With rev-vdW-DF2, we obtain for Hf(N(CH3)2)2(NH2) adsorbed on Hf/N-terminated HfN(100) (remark: the program warned about an electronic state) a shortest adsorbate-to-substrate Hf–N bond distance of 2.07 angstrom, a shortest bond from adsorbate Hf to surface Hf of 3.11 angstrom, a shortest adsorbate-to-substrate N–Hf bond distance of 2.31 angstrom, a maximum Hf-N bond length within the adsorbate of 2.25 angstrom and a C–N bond length in the adsorbate of 1.47 angstrom.
With vdW-DF2, we obtain for Hf(OMe)4 adsorbed on bare TiN(100) (not dissociated, surface concentration 0.86E14 cm-2) a shortest Hf(adsorbate)-N(surface) bond length of 2.01 angstrom.